DFT results

Task: estimate the DFT (r2SCAN) result for LaFeGe2 in No. 2.
Answer: elastic stiffness constant C44 53.9 GPa, elastic stiffness constant C55 48.6 GPa, elastic stiffness constant C66 36.9 GPa, elastic stiffness constant C14 10.2 GPa, elastic stiffness constant C15 1.7 GPa and elastic stiffness constant C16 7.4 GPa

Q: What does DFT (r2SCAN) give for Ta5NbMn4 in No. 123?
A: The electric field gradient V_zz at Nb is 3.42 ×10²¹ V/m², the EFG asymmetry (Nb) is 0.00, the unsigned quadrupole coupling constant (QCC) of Nb is 26.5 MHz and the frequency of the uppermost Nb NQR line is 4.42 MHz.

Q: What does r²SCAN+U+rVV10 give for CsCuCl2F in No. 139?
A: The occupation n_5p per Cs atom is 6.0, the normalized first moment of the occupied Cs 5p projected density of states about the VBM is -6.46 eV, the occupation n_3d per Cu atom is 9.3, the normalized first moment of the occupied Cu 3d projected density of states about the VBM is -4.03 eV, the occupation n_3p per Cl atom is 5.6 and the normalized first moment of the occupied Cl 3p projected density of states about the VBM is -2.32 eV.

Q: What does DFT (r2SCAN) give for SrCa6Mg in R-3m?
A: The volume per atom is 42.3 Å^3/atom.